First-principles data

- V_As defect in the vicinity of the interface between HfO₂ and the In-terminated (001) surface of InAs, 8.1 Å into the InAs from interface 1, the upper cation-terminated (001) face of InAs against HfO2, at a site bonded to 4 In: DFT (r2SCAN) (remark: one site in one model; one charge is only metastable; includes a wider rearrangement of the stack; not converged with the cell's size; the same calculation in HSE06 missed its lab check) defect transition level (-1/-3) above EV of InAs 0.84 eV, defect transition level (-2/-3) above EV of InAs 0.77 eV
- cubic BAs, As_B–Hᵢ complex, charge -1, C3v symmetry, atom: the defect's H, with 1 As as neighbours: DFT (r2SCAN) Einstein frequency along the stiffest axis (all other atoms fixed) 1848 1/cm, ν̃_E (intermediate-stiffness axis, all other atoms fixed) 974 1/cm, lowest principal Einstein frequency of the atom with the rest of the lattice held fixed 974 1/cm
- V2N (P-31m), dissolved Re, rich limits set by the pure elements or spontaneous vacancies, ignoring other compounds: RPBE on r2SCAN geometries (remark: the same calculation in r2SCAN missed its lab check) activation energy for V-vacancy-mediated diffusion at equilibrium under V-rich conditions, referenced to the most stable site 5.36 eV, equilibrium activation energy for diffusion by the V vacancy mechanism, relative to its most stable site (N-rich limit) 4.09 eV
- zinc-blende InP (F-43m), Ga on P's site, in its lowest form at each charge: DD-r2SCAN (remark: the same atoms are lower as another defect; the spin is unsure) (1+/0) charge transition level above the VBM 0.50 eV, linear pressure coefficient of ε(+1/0) − E_VBM -15 meV/GPa, d(EC − ET)/dp, +1/0 level 103 meV/GPa
- the gas-phase ligand exchange TiHCpCl2 + AlH3 → TiH2CpCl + AlH2Cl: collision-limit rate theory on ωB97M-V//ωB97X-D3(BJ) (remark: not checked against measurements; no saddle was found, and the real rate may be far lower; the pair may be trapped as a complex) log10 of the upper-bound bimolecular rate constant in cm³/(molecule·s) at 100 °C (high-pressure limit) -11.6, log10 of the upper-bound bimolecular rate constant in cm³/(molecule·s) at 200 °C (high-pressure limit) -10.9, log10 of the upper-bound bimolecular rate constant in cm³/(molecule·s) at 300 °C (high-pressure limit) -10.4, log10 of the upper-bound bimolecular rate constant in cm³/(molecule·s) at 400 °C (high-pressure limit) -10.1
- C2H4 adsorbed on amorphous HfO2 with 6.7 F per nm², coverage 0.84 per nm², intact: HSE06-D3//r2SCAN+rVV10 (remark: not checked against measurements; one small patch, and a learned potential made the glass; the surface is metastable, as it has a lower form) energy of adsorption, negative when adsorption is favorable -0.65 eV
- corundum-type Ga₂O₃, point defect Niᵢ, charge +2, 2 unpaired electrons, no free-carrier scattering, 1e20 defects/cm³: r2SCAN + T-matrix and Boltzmann transport (remark: this method missed its lab check on dopants that give free carriers; the defect's scattering is probably a little low; leaves out scattering by the defect's spin or reorientation) 300 K lattice thermal conductivity k⊥c 13.1 W/m-K, κph(300 K) along c 13.9 W/m-K
- gaseous OsO2F, name: fluorodioxoosmium: G0W0@ωB97X-D3(BJ)//ωB97X-D3(BJ) (remark: not checked against measurements) ionization energy of occupied level 7, counted from the highest, degenerate levels grouped 14.5 eV, ionization energy of occupied level 8, counted from the highest, degenerate levels grouped 15.2 eV, ionization energy of occupied level 9, counted from the highest, degenerate levels grouped 15.5 eV, ionization energy of occupied level 10, counted from the highest, degenerate levels grouped 15.9 eV, ionization energy of occupied level 11, counted from the highest, degenerate levels grouped 15.9 eV, ionization energy of occupied level 12, counted from the highest, degenerate levels grouped 16.5 eV
- O vacancy with added H near the Al₂O₃/In-terminated InP(001) interface, 0.1 Å into the amorphous Al2O3 from interface 1, the upper cation-terminated (001) face of InP against Al2O3: hybrid DFT (HSE06) (remark: one site in one model; includes a wider rearrangement of the stack; a lower structure may be missing; the passivant doesn't stay bonded at the defect; a nearby site is lower; a lower state of another sort isn't counted; not checked against measurements) energy gained by binding H, relative to interstitial H 4.4 Å into a-Al₂O₃, for EF at the InP valence-band edge 0.48 eV
- H₃O⁺-mediated Ga–O bond hydrolysis in GaF₂(H₂O)–OGa(OH)₂(H₂O) (Ga₂O₃ cluster model) in aqueous solution, 3 further explicit waters, etchant at 1 mol/L, hydrolysis: PBE0-D3(BJ)/SMD//B3LYP-D4 (remark: this method missed its lab check; includes the metal's uptake of water; the metal may hold too few waters; forms with a further bridge, which can be much lower, were left out) Gibbs free energy of the reactant complex relative to the separated reactants at 25 °C -25.2 kJ/mol, Gibbs free energy change from the separated reactants to the product complex at 25 °C -13.3 kJ/mol
- O_i in a-In-Ga-Zn-O (In:Ga:Zn = 3:2:1), Fermi level at the conduction band minimum, against ½O2: HSE06 (relaxed in HSE06) (remark: a learned potential made the glass; not checked against measurements, and a related check on crystals missed) SD of E_form over sites (charge state -1) 0.16 eV, SD of E_form over sites (charge state -2) 0.28 eV
- bare Cu(111) slab, surface Cu atom (bonded to 9 Cu, and to C of the adsorbate; 0.1 Å above the adsorbate-free surface's top heavy atom; one of 5 alike) beside the adsorbed product of the step ZnEt* → Zn* + Et* (earlier: ZnEt2 dissociates at its bond to Et), coverage 1.14 per nm²: r2SCAN ΔSCF on r2SCAN+rVV10 geometries (remark: its lab check passed, but had no case like this; the product may have lower forms) binding energy of the Cu 2p3/2 photoemission line (zero at the Fermi level, calibrated using one measured line) 932.64 eV, Cu 2p3/2 binding energy shift relative to the substrate peak -0.17 eV, Cu 2p3/2 CLS in the initial-state approximation, relative to the substrate peak -0.15 eV, Cu 2p3/2 final-state shift vs. the substrate line -0.02 eV
- hydrogen transfer to the surface (SiH₂I₂* → SiHI₂* + H*) on Si-terminated NiSi₂(111) with an initial Si adatom density of 15.6 nm⁻², 1.15 nm² cell: optB88-vdW//rev-vdW-DF2 (remark: the same calculation in rev-vdW-DF2 missed its lab check on clean surfaces' barriers; a lower path, on which other bonds change too, may exist; only an estimate, as no saddle converged; it binds differently on the clean surface) transition-state energy relative to that on the clean surface, both referenced to the gas phase -0.08 eV
- amorphous In-Ga-Zn-O (In:Ga:Zn = 1:1:4), O atom (neighbours Ga at 1.85 Å (which has 4 O), Zn at 1.89 Å (4 O), Zn at 1.92 Å (4 O)), defect-free, quenched sample 5, 1 eV broadening, energy scale calibrated to ZnO's measured peak: r2SCAN with a full core hole (remark: such values missed their lab check; a learned potential made the glass) O K-edge XANES onset energy at σ = 0.25 Mb 532.29 eV, E_centroid (O K-edge XAS, 528–548 eV) 538.71 eV, oxygen K-edge absorption peak energy (1st of 3 peaks) 535.7 eV, O K-edge absorption peak energy (2nd of 3 peaks) 543.6 eV, O K-edge absorption peak energy (3rd of 3 peaks) 546.5 eV
- one adsorbed Cr atom on an Ir(100) substrate: transition-state theory on r2SCAN+rVV10 (remark: this method missed its lab check on barriers; functionals disagree on its spin) surface-diffusion hop rate per path, lowest-barrier direction, 25 °C 0.37 s⁻¹, surface-diffusion hop rate per path, lowest-barrier direction, 100 °C 150 s⁻¹, surface-diffusion hop rate per path, lowest-barrier direction, 250 °C 150000 s⁻¹, surface-diffusion hop rate per path, lowest-barrier direction, 400 °C 7e+06 s⁻¹
- amorphous In-Ga-Zn-O (In:Ga:Zn = 1:3:6), Zn atom (neighbours O at 1.86, 1.95 and 2.05 Å; H at 1.67 Å; nearest metal Zn at 2.72 Å; 1.67 Å from the defect) at interstitial H (charge -1; as H on metal; nearest metals Zn at 1.7 Å, Ga at 1.9 Å, Zn at 2.1 Å, Ga at 2.4 Å and Zn at 2.9 Å): HSE06 ΔSCF on r2SCAN geometries (remark: not checked against measurements; a learned potential made the glass; usually not the lowest form at this charge; without the cell's charged background, about 0.2 eV higher per unit of positive charge) Zn 2p chemical shift in binding energy, referenced to the average of all Zn sites in the defect-free film -0.10 eV
- monoclinic HfO2(010) between W(110) electrodes with 5.6 more O per nm², O atom (bonded to 3 Hf at 2.04 to 2.09 Å; 3.0 Å from the defect's centre; 4.4 Å into the monoclinic HfO2(010) from the electrode's outer plane) at Si on Hf's site (2.0 Å into the monoclinic HfO2(010) from the electrode's outer plane) in a stack: LAK ΔSCF on r2SCAN geometries (remark: atoms' shifts narrowly missed their lab check; one small model of the interface; includes a wider rearrangement of the stack) O 1s core-level shift (CLS) referenced to the same atom in the defect-free cell -0.71 eV
- hexagonal La₂O₃, Y_La–Y_La complex, in its lowest form at each charge: DFT (r2SCAN) (remark: not checked against measurements) relaxation volume in charge state +1 with the Fermi level at the valence band maximum -11.4 Å³, relaxation volume of the defect with charge +1, electron chemical potential at the CBM -11.1 Å³
- a-SiO₂ (4.1 OH/nm²), band of the bend of OH bonded to Si (mixed with the Si-O stretch of OH bonded to Si; motion of the slab's own bonds; the 3rd highest in wavenumber of 3 such; 2 modes per cell) at the reacting site before the step O-H* + SiH3(NiPr2) → O-SiH3* + HNiPr2, 1.5 nm² cell: r2SCAN+rVV10 (remark: such values missed their lab check in r2SCAN+rVV10; one small patch, and a learned potential made the glass) harmonic wave number of the lowest-energy mode in the band 846 1/cm, maximum harmonic wavenumber among the band's modes 878 1/cm, harmonic vibrational frequency for an electric field normal to the surface 853 1/cm, band position (harmonic, electric vector parallel to the surface) 863 1/cm
- (0001)-oriented β-Si₃N₄ with surface concentrations of 6.0 × 10¹⁴ NH₂/cm² and 6.0 × 10¹⁴ NH/cm², W atom (in a molecule with no bond to the surface; bonded to 4 N) of intact adsorbed W(NtBu)2(NMe2)2, coverage 0.67 per nm²: r2SCAN+rVV10 min. W-N bond distance 1.77 Å, W-N bond length (max) 1.96 Å, height z (z = 0 at the top heavy atom of the adsorbate-free surface) 4.2 Å
- reactant-side complex (gas-phase ligand exchange, RuOF₄ + SiH₂Cl₂ → RuOClF₃ + SiH₂ClF), singlet: ωB97X-D3(BJ) S − S(separated reactants) at 298 K and 1 bar -135.7 J/(mol K), Hirshfeld charge of the first reactant fragment 0.03 e
- Zn atom dissolved interstitially in amorphous SiOCN with 11% H content, charge +2, mean over cells' lowest sites: DFT (r2SCAN) (remark: the glass is a bond-switching model) Bader charge of Zn 1.27 e, net spin moment 0.0 Bohr magnetons
- In₂O₃ (Ia-3) doped on O sites at an atomic ratio Br/(Br + O) = 4.17% (1.9×10²¹ cm⁻³), periodic array of neutral dopants, at the undoped r2SCAN lattice, no spin-orbit coupling: HSE06 on r2SCAN geometries (remark: this method missed its lab check) Fermi level position with respect to the valence band edge (EF − Ev) 4.205 eV, shift of the absorption edge to higher energy 1.644 eV, electron effective mass from the plasma frequency 0.432 mₑ, bare plasma energy 2.47 eV
- non-crystalline La₂Si₂O₇, reaction La-O + HBr → La-Br + H-O of one molecule with one La-O bond, at one 2.4 Å bond picked for a low transition state, with the attacked La bonded to 9 O, and the leaving O to 1 Si and 2 La at angles of 103° and 134° to the bond, in the product: r2SCAN+rVV10 (remark: a learned potential made the glass; other bonds change too; the molecule falls apart with no barrier; the attacked bond doesn't fully break) Bader charge on La at the site of attack 2.23 e, Bader charge on the leaving O atom -1.47 e, Bader charge on the Br atom of the molecule -0.69 e, Bader charge of the transferred hydrogen 0.61 e